Calculated properties

H interstitial (H_i) near the interface, o-HfO2(100) on a-Al2O3, interface 2, 6.3 Å deep in orthorhombic HfO2, binds 1 O when in charge state +1 and 2 Hf when in charge state -1 by TASK (remark: one site in one model; a metastable level in HSE06; the H stays a proton, with its electrons on the stack's own atoms; its depth differs with its charge; the same calculation in HSE06 missed its lab check) -> transition level above valence band of orthorhombic HfO2 (+1/0) 5.37 eV
O-vacancy defect near the HfO2(100) (orthorhombic)/SiO2 (amorphous) interface, site bonded to 2 Hf and 1 Si, 0.3 Å on the orthorhombic HfO2 side of interface 1 by HSE06 hybrid DFT (remark: one site in one model; this method missed its lab check) -> transition level above valence band of orthorhombic HfO2 (+2/0) 3.77 eV, transition level below conduction band of orthorhombic HfO2 (+2/0) 2.26 eV, transition level above valence band of amorphous SiO2 (+2/0) 4.33 eV, transition level below conduction band of amorphous SiO2 (+2/0) 3.14 eV, transition level above valence band of orthorhombic HfO2 (0/-1) 5.04 eV, transition level below conduction band of orthorhombic HfO2 (0/-1) 0.99 eV